We ran HSE06 hybrid DFT on a thin (010)-oriented layer of Ti4Fe2As3 (t_film ≈ 11 Å, surface ∥ parent {10-10}_hex, Hf replacing the outermost Ti) and found that its calculated energy gap is 0.0 eV. When Ba8Pd3Cu (R-3m) is calculated with vdW-DF3-opt2, the electronic density of states near the Fermi level (within about 0.4 eV) is 0.782 states/eV per atom.